Task: estimate the DFT (r2SCAN) result for Al₂B₇Co₂₀Mn in Fm3̄m.
Answer: calculated band gap 0.00 eV

Q: What does DFT (r2SCAN) give for a (001)-oriented surface of Mg₃Sb₂ in P4₂/nmc?
A: The surface energy σ is 0.57 J m-2.